Simulation summary

Calculations on CrTiCoSi in F-43m (on the lattice of CrMnCoSi) with PBEsol+DMFT yield a largest screened d-shell local moment in the paramagnetic phase of 0.782 μB, a largest instantaneous d-shell magnetic moment of 1.924 μB and a QP mass enhancement of 1.505. Calculations on NbAl5 in P6322 with PBEsol+DMFT yield a largest screened d-shell local moment in the paramagnetic phase of 0.227 μB, a largest instantaneous d-shell magnetic moment of 1.766 μB and a QP mass enhancement of 1.092.